gaseous ZnEt2(OH2) (name: aquadiethylzinc) was studied in binary-encounter-Bethe (BEB) theory on Hartree-Fock orbitals with an ωB97M-V threshold (remark: not checked against measurements), where its σ<sub>ion</sub> (total, electron impact, 10 eV) equals 0.350 Å², its σ<sub>ion</sub> (total, electron impact, 12 eV) equals 0.945 Å², its σ<sub>ion</sub> (total, electron impact, 15 eV) equals 2.44 Å², its σ<sub>ion</sub> (total, electron impact, 20 eV) equals 5.92 Å², its σ<sub>ion</sub> (total, electron impact, 30 eV) equals 11.2 Å² and its σ<sub>ion</sub> (total, electron impact, 50 eV) equals 15.6 Å².

Within DFT-HSE06, a pair made of a W substitutional on In and a vacant Ga site in IGZO (space group P2/m) (Ga and Zn ordered in rows, charge +1, spin 1/2, on the In site with 6 O at a mean 2.19 Å, about C1 symmetry, nucleus: O with 2 Ga at 1.90 to 1.91 Å and 1 Zn at 2.00 Å, 2.61 Å from the atom with the most spin) (remark: not fully relaxed) is found to have a smallest-magnitude principal value of the ¹⁷O hyperfine tensor of 0.13 MHz, a ¹⁷O principal hyperfine coupling constant (middle by magnitude) of 0.41 MHz, a ¹⁷O HFC principal value A<sub>ii</sub> (greatest in magnitude) of -17.8 MHz and a core-polarization contribution to the ¹⁷O isotropic hyperfine coupling constant of 4.60 MHz.

The Ti interstitial in carbon (space group Fd-3m) (neutral, 1e20 defects/cm³) was studied in r²SCAN + T-matrix and Boltzmann transport (remark: this method missed its lab check), where its LTC at 300 K with a 20 nm boundary MFP equals 52.6 W/mK, its LTC at 300 K with a 100 nm boundary MFP equals 117 W/mK and its LTC at 300 K with a 1000 nm boundary MFP equals 212 W/mK.

the gas-phase ligand exchange SiH2Cl2 + BH3 → SiH3Cl + BH2Cl was studied in ωB97X-D3(BJ), where its Si–Cl interatomic distance for the bond that reacts in the first reactant equals 2.04 angstrom, its MBO of the reacting Si–Cl bond in reactant 1 equals 1.18, its q<sub>Hirshfeld</sub>(Si) in the first reactant equals 0.35 e, its B–H bond length (reacting bond, second reactant) equals 1.20 angstrom, its B-H Mayer BO (reacting bond, reactant 2) equals 0.98 and its Hirshfeld atomic charge q(B) in the second reactant equals 0.18 e.

A Pd substitutional on Al in wurtzite aluminum nitride (space group P6<sub>3</sub>mc) (in its lowest form at each charge) was studied in DFT-HSE06 (remark: not checked against measurements), where its lowest principal value of the defect elastic dipole, q = -1, Fermi energy at the valence-band maximum (expansion positive) equals 3.8 eV, its P<sub>2</sub> (principal elastic dipole components ordered P<sub>1</sub> ≤ P<sub>2</sub> ≤ P<sub>3</sub>, positive = expansive), q = -1, E<sub>F</sub> = E<sub>VBM</sub> equals 13.0 eV and its highest elastic dipole principal value for the defect with charge -1, Fermi level at the top of the valence band (expansion positive) equals 18.1 eV.

the sublimation 1/4 Cu4(C3F5O2)4(s) → CuC3F5O2(g) (C3F5O2 has SMILES O=C([O-])C(F)(F)C(F)(F)F) (molecular crystal, space group P-1, 2 formula units per primitive cell, an ordered model of a disordered crystal) was studied in rev-vdW-DF2 (remark: this method missed its lab check on differences between like compounds; the crystal's bond lengths may be wrong, to judge by measurements), where its ΔZPVE (solid → vapor) equals -6.3 kJ/mol.

Within transition-state theory on rev-vdW-DF2//r²SCAN+rVV10, dicarbonyl(methylcyclopentadienyl)(nitrosyl)molybdenum adsorbed on a full inhibitor layer of acetylacetone (enol) (bound by Hacac + OH* → C5H7O2* + H2O; 3.6 per nm²) on a-Al<sub>2</sub>O<sub>3</sub> with an OH site density of 7.2 sites/nm² (1.11 nm² cell, gas at 10 Pa) (remark: not checked against measurements; one patch of a glass that a learned potential made; the slab has a lower form; with estimated vibrations) is found to have a log10 of the equilibrium site occupancy (fraction of sites) by the intact molecule at 250 °C, neglecting reactions of -9.6.

Within HISS + transition-state theory with a kT/h prefactor, a regular Hf-O bond near the interface of amorphous HfO2 on amorphous In2O3 (1.5 Å into the amorphous HfO2 from interface 2, total charge 0, reaction: among the atoms of Hf-O + H2, a step that breaks In-O, In-O, In-O, In-O, In-O, O-Hf and H-H and forms In-O, In-O, In-O, In-O, In-O, In-O, In-O, O-H and O-H) (remark: one path at one site in one model; a more direct path may be much lower; an end point may not be fully relaxed; may include a change elsewhere in the stack; more than one step, with one saddle converged; not checked against measurements) is found to have a log10 of the ZPE-corrected forward rate constant in s⁻¹ at 125 °C of -3.7 and a log10 of the ZPE-corrected forward rate constant in s⁻¹ at 400 °C of 3.3.

Within r²SCAN ΔSCF on r²SCAN+rVV10 geometries, a Ga atom (bonded to 3 C, and to Si and Ti of the surface) of intact adsorbed GaMe3 on clean (001) face of TiSi<sub>2</sub> in the C54 structure (coverage 0.64 per nm²) (remark: its lab check passed, but had no case like this; the thin slab distorts; the surface is metastable, as it has a lower form; its calibration, in a metal, may not carry over; at best metastable, as a reacted form is lower) is found to have a Ga 2p3/2 core-electron binding energy (CEBE) from E<sub>F</sub> on a scale anchored to one measured line of 1116.30 eV.

a regular Al-O bond near the interface of Al2O3 on GaN(0001) (1.6 Å into the amorphous Al2O3 from interface 1, the Ga face, (0001), of GaN against Al2O3, total charge 0, reaction: among the atoms of Al-O + HF, a step that breaks O-Al, Al-O and O-Al and forms Ga-O, O-Al, O-Al, O-Al, Al-O and Al-F) was studied in r²SCAN+rVV10 (remark: one path at one site in one model; not checked against measurements), where its initial-state energy relative to the isolated neutral site and gas-phase HF equals 0.07 eV and its energy change from the isolated neutral site and gaseous HF to the final state equals -0.14 eV.

Within transition-state theory on HSE06-D3(BJ)//r²SCAN+rVV10, the reaction O-H* + SiCl4 → O-SiCl3* + HCl on a-SiO<sub>2</sub> with an OH site density of 4.1 sites/nm² (1.45 nm² cell, gas at 10 Pa) (remark: r2SCAN+rVV10 missed its lab check on sticking probabilities; one patch of a glass that a learned potential made; the slab has a lower form) is found to have a log10(k_−1/s⁻¹) for the reverse step at 250 °C of -0.6 and a lg of the reactive collision probability at the surface at 250 °C of -10.0.

Within HISS, near-interface W_Ga with added H in a-SiO<sub>2</sub>/a-InGaZnO<sub>4</sub> (model 2) (2.5 Å into the amorphous InGaZnO4 from interface 1) (remark: one site in one model; includes a wider rearrangement of the stack; the passivant doesn't stay bonded at the defect; an unsure charge correction; its depth differs with its charge; not checked against measurements) is found to have a dissociation energy for release of a free H atom, defect charge q = +3 in both initial and final states of 2.51 eV, a dissociation energy for release of a free H atom, defect charge q = +2 in both initial and final states of 2.93 eV, a dissociation energy for release of a free H atom, E<sub>F</sub> = E<sub>VBM</sub> of a-InGaZnO<sub>4</sub> of 6.37 eV and a binding energy of H relative to a free H atom (positive if bound), Fermi level at midgap of amorphous InGaZnO<sub>4</sub> of 4.60 eV.

An O atom (bonded to 2 In, 1 Ga and 1 Zn; 3.38 Å from the defect) at an O vacancy (charge +2; the missing O was bonded to 2 In, 1 Ga and 1 Zn; nearest metals Zn at 2.2 Å, Ga at 2.4 Å, In at 2.4 Å, In at 2.6 Å and Zn at 3.5 Å) in amorphous In-Ga-Zn oxide (In:Ga:Zn = 2:1:1) was studied in HSE06 on r²SCAN geometries (remark: such values missed their lab check; a learned potential made the glass), where its ¹⁷O C_Q equals -2.47 MHz.

Tricarbonyl(trimethylenemethane)ruthenium adsorbed on a full inhibitor layer of aniline (bound by aniline + OH* → C6H6N* + H2O; 4.2 per nm²) on a-HfO<sub>2</sub> with an OH site density of 6.7 sites/nm² (1.19 nm² cell, gas at 10 Pa) was studied in transition-state theory on HSE06-D3(BJ)//r²SCAN+rVV10 (remark: not checked against measurements; one patch of a glass that a learned potential made; with estimated vibrations), where its log10 of the equilibrium site occupancy (fraction of sites) by the intact molecule at 250 °C, neglecting reactions equals -9.3.

heavily doped SiGe (F-43m) with 3.12% substitution of Si by Sb ([Sb] = 7.3×10²⁰ cm⁻³) (ordered alloy, periodic array of neutral dopants, at the undoped r2SCAN lattice, no spin-orbit coupling) was studied in TASK on r²SCAN geometries (remark: not checked against measurements), where its number of conduction electrons per impurity atom equals 1.

oxygen vacancy in amorphous In–Ga–O (In:Ga = 1:1) (180-atom sample no. 4, Fermi level at the conduction band minimum, against ½O2) was studied in DD-PBE0 (remark: a learned potential made the glass; not checked against measurements; corrected for the glass's own relaxation), where its formation energy of the most stable site plus percolation barrier for migration, charge +2 equals 4.54 eV.